Calculated properties

Q: What does PBE give for MgPb4SnSe5S (Pm)?
A: The calculated density is 6.943 g/cm3, the average nearest-neighbor distance ⟨dNN⟩ is 2.900 Å, the unit-cell parameter a is 7.411 Å, the b is 4.273 Å, the cell parameter along the c axis is 10.56 Å and the lattice parameter β (conventional cell) is 90.76 degrees.